DFT results

compound  symmetry  theory  result
NbBr3Cl  #12  r2SCAN+rVV10  electron effective mass along a direction 14° from the reciprocal axis c* 1.7 mₑ; electron effective mass along b 1.7 mₑ; me* at 14° from a 6.1 mₑ
vanadium nickel palladium arsenide (VNiPd2As2)  #26  r²SCAN  number of 3d electrons per vanadium atom in filled states 4.0; V 3d-band center vs. EF (occupied states) -1.82 eV; number of 3d electrons per nickel atom in filled states 8.9; Ni 3d-band center vs. EF (occupied states) -2.27 eV; number of 4d electrons per palladium atom in filled states 9.2; Pd 4d-band center vs. EF (occupied states) -3.48 eV
RbSc(SO4)2  P-3m1  r²SCAN  average electron effective mass 1.60 mₑ
Pt9Zn2Ga intermetallic  #123  r²SCAN  number of 4p electrons per gallium atom in filled states 2.2; Ga 4p-band center vs. EF (occupied states) -4.98 eV
NpHO  R-3m  r²SCAN  average electron effective mass 1.90 mₑ
C12H13N5O5  #4  r2SCAN+rVV10  theoretical smallest direct gap 3.24 eV
YbHf2Ir3 intermetallic  #123  r²SCAN  formation enthalpy -0.94 eV per atom
BaAuIn  P-62m  r²SCAN  barium 5d density of states at the Fermi energy per eV per barium atom 0.69; gold 5d density of states at the Fermi energy per eV per gold atom 0.076; indium 5s density of states at the Fermi energy per eV per indium atom 0.043; indium 5p density of states at the Fermi energy per eV per indium atom 0.82
ScPt5 intermetallic  #189  r²SCAN  width of the hyperbolic frequency range 0.00 eV; absorptive part ε2 of the interband dielectric function averaged from 800 to 2500 nm 50
ordered Sr0.5Ca0.5Si  #26  r²SCAN  number of 3p electrons per silicon atom in filled states 3.6; Si 3p-band center vs. EF (occupied states) -2.73 eV
calcium cobalt silicide (CaCo3Si2)  #191  r²SCAN  magnetic moment 0.00 Bohr magnetons per atom
ordered LiTa0.75Nb0.25O3  #146  r²SCAN  elastic stiffness C11 232 GPa; elastic stiffness C12 56.8 GPa; elastic stiffness C13 80.4 GPa; elastic stiffness C33 273 GPa; elastic stiffness C44 84.6 GPa; elastic stiffness C14 1.4 GPa
BaAu2ZnSn intermetallic  #119  r²SCAN  D(EF) with spin-orbit interaction 0.44 per eV per atom
Rb2PoCl6  #225  r2SCAN+rVV10  mean Bader charge on rubidium atoms 0.89 e; mean Bader charge on polonium atoms 1.99 e; mean Bader charge on chlorine atoms -0.63 e
Ba3Au2Al4  C2/m  r²SCAN  width of the hyperbolic frequency range 0.00 eV; absorptive part ε2 of the interband dielectric function averaged from 800 to 2500 nm 32
KAgCl4  C2/c  r2SCAN+rVV10  energy spacing of the two uppermost valence bands 0.00 eV